According to DFT-PBE, chalcopyrite-type LiPN2(1 1 0) surface (8.1 Å thick film) has an avg. NN distance r_NN of 1.714 Å, a film thickness t from the outermost nuclear positions of 7.179 Å and a shortest interatomic contact of 1.528 Å. According to PBE+D3(BJ), a neutral selenium antisite on the sulfur site (next to 3 Ta) in trigonal MoTaS2Se2 (space group No. 156) (24 atoms/cell) has an average outward breathing displacement of the defect's nearest neighbours of 0.043 Å and a displacement d_max of the most displaced host atom of 0.044 Å. At the RPBE level, orthorhombic HgAg2Sr(0 0 1) surface (space group No. 63) (11.3 Å thick film) shows a density of states within about 0.2 eV of the Fermi energy of 0.457 states/eV per atom. According to DFT-PBEsol, a silicon dopant on a gallium site (site 2 of 2) in monoclinic Ga2InSc3N6 (space group No. 8) (sublattice concentration 1/4) has a calculated widest DOS gap near the Fermi level E_F of 1.318 eV and a calculated gap between the highest occupied and lowest unoccupied levels of 0.000 eV. According to vdW-DF, trigonal MoTaN2(10-10) surface (space group No. 164) (7.5 Å thick film) (remark: doubtful: it includes the strain energy of another functional's geometry) has a surface energy per unit area of 2.1 J/m2. At the DFT-r2SCAN level, an iron dopant on a manganese site in rutile MnF2 (space group No. 136) (sublattice concentration 1/8) shows a substitutional energy of 1.6 eV. According to DFT-PBEsol, a neutral Ta vacancy in TaNbC2 (space group P-6m2) (32-atom cell, from the pure elements) has an E_f of 4.9 eV. According to DFT (LDA), rhombohedral ZnSiN2(11-20) surface (space group No. 160) (7.7 Å thick film) has a CBM depth below vacuum of 4.4 eV. According to DFT (LDA), an isolated sheet of GeSb2S4 (remark: doubtful) has a valence band maximum below the vacuum level of 6.1 eV. At the PBE+D3(BJ) level, trigonal Hf4Se3Te5 (space group No. 156) shows a density of states within about 0.4 eV of the Fermi energy of 0.250 states/eV per atom. At the DFT-r2SCAN level, the (1 1 0) facet of hafnon (HfSiO4) (7.0 Å thick film) shows a surface energy per unit area of 1.5 J/m2. According to PBE+D3(BJ), orthorhombic Zn2Mg3O5 (space group No. 71) (remark: doubtful: it includes the strain energy of another functional's geometry) has an enthalpy of formation of -2.2 eV atom⁻¹. At the PBE+D3(BJ) level, SnZnSe2 (space group R3m) (remark: without LO-TO splitting) shows a highest-frequency Γ mode without LO–TO splitting of 241 cm^-1. At the PET-OMAD-S (machine-learned potential) level, tetragonal MoTiN (space group No. 119) shows a cell volume per atom of 12 A^3/atom. At the HSE06@PBE level, an isolated sheet of monoclinic Hf2SSe3 (space group No. 6) (2 layers thick) shows a valence band maximum below the vacuum level of 6.1 eV. At the DFT-PBE level, monoclinic PdCoSi2 (space group No. 4) shows an enthalpy of formation of -0.4 eV atom⁻¹.